DFT results

Crystal, Symmetry, Theory, Magnetic moment [μ_B/atom]
monoclinic InSr2N, "Pm, No. 6", r2SCAN+rVV10, 0.06